Simulation summary

We ran DFT-r2SCAN on CaIrPd [Imma] and found that its volume is 18.2 Å³ per atom. When CuMnCr4Se8 [F-43m] is calculated with DFT-r2SCAN, the log moment slope with log volume is 0.45 and the hydrostatic bulk modulus is 76.6 GPa.